DFT results

AuNaSe (P6$_3$/mmc, no. 194), (11$\bar{2}$0)-oriented surface, 6.6-Å-thick slab by r2SCAN+D3(BJ) → E$_{surf}$ 0.5 J m⁻²